Computed values

[PBE0-D3(BJ)/SMD//B3LYP-D4] aqueous Si–N hydrolysis of the Si(NH2)2(OH)-NHSiH3 cluster model of SiN_x with water as the attacking species, 2 further explicit waters, in pure water, associative path (remark: this method missed its lab check): ΔGRC relative to isolated reactants (T = 25 °C) = 4.8 kJ/mol, G_rel of the 1st TS (Si–O formation with 2-fold H transfer, 25 °C, separated reactants as reference) = 54.9 kJ/mol, relative Gibbs energy of intermediate 1 (adduct, 25 °C, separated reactants = 0) = -6.3 kJ/mol, ΔG of TS2 vs. separated reactants (H transfer, 25 °C) = 27.2 kJ/mol, relative Gibbs energy of the adduct INT2 (25 °C, separated reactants as zero) = 29.5 kJ/mol, ΔG(INT3, adduct) vs. separated reactants at 25 °C = 16.9 kJ/mol
[rev-vdW-DF2] Si(110) slab with H atoms on the remaining surface sites, band of the Si-H stretch of SiH bonded to three Si (2 modes per cell) beside the reacting site before the step SiH2Cl2(g) → SiHCl2* + H* (at two bonded surface atoms (bare Si and bare Si)), 1.3 nm² cell: ⟨d⟩ of the stretching bonds = 1.509 Å
[DD-RSH-CAM] Mg3CdTe4 [P-43m, cubic], Si_Cd defect, an ordered alloy: dNN(Si–Te) at q = +2 = 2.53 Å, Δr(Si) from the lattice site, q = +2 = 0.02 Å, dNN(Si–Te) at q = +1 = 2.68 Å, Δr(Si) from the lattice site, q = +1 = 0.01 Å, dNN(Si–Te) at q = -1 = 2.77 Å, Δr(Si) from the lattice site, q = -1 = 1.45 Å
[r2SCAN] diffusion of the O vacancy along the (120) twin boundary in monoclinic HfO2, charge +2 (remark: this method missed its lab check; no finite-size charge correction): migration energy barrier in the [001] direction = 0.86 eV, migration barrier in the plane, perpendicular to [001] = 1.12 eV, excess migration barrier over bulk for the easiest direction = 0.05 eV
[r2SCAN-D4//ωB97X-D3(BJ)] gaseous Co(CF3)(CO)4, name: tetracarbonyl(trifluoromethyl)cobalt (remark: not checked against measurements; the double hybrid and the other functionals disagree): vertical ionization potential = 9.23 eV, adiabatic ionization energy (AIE) = 8.69 eV, EA_v = 0.48 eV, adiabatic electron affinity EA_ad = 1.49 eV, vertical photodetachment energy of the anion = 2.54 eV
[RPBE//rev-vdW-DF2] SiH3SiH2* on Ni/Si-terminated NiSi(111) bearing 0.6 pre-adsorbed 1,4-diisopropyl-1,4-diazabutadiene (iPr-dad) molecules per nm², 1.54 nm² cell, iPr-dad: 1,4-diisopropyl-1,4-diazabutadiene (remark: the same calculation in rev-vdW-DF2 missed its lab check on clean surfaces): formation energy with SiH4(g) and H2(g) as reference states = -0.34 eV
[HSE06 on r2SCAN+rVV10 geometries] AlN in the flat-layer P6_3/mmc-type hexagonal structure (planarity imposed), 16.7% of cation sites occupied by Fe, stress-free, one quasi-random Al40Fe8N48 cell (remark: not checked against measurements; an electronic state is unsure): ΔEv relative to wurtzite (anion alignment) = 1.26 eV, CBM offset from the wurtzite phase with alignment at the anions = -0.60 eV
[DD-PBE0 on HSE06 geometries] wurtzite AlN [P63mc, hexagonal], Li_Al–Ge_Al center, charge +1, spin 1, about C1 symmetry, nucleus: Al with 4 N at 1.87 to 1.90 Å, 4.62 Å from the atom with the most spin (remark: the ground state is unsure): quadrupole coupling constant CQ(²⁷Al) = 5.10 MHz, spin-up minus spin-down electron count in the atom's Voronoi cell = -0.004 electrons